crystal  space group  method  formation energy [eV per atom]
CaCuZnAl  R3m, rhombohedral  r²SCAN  -0.3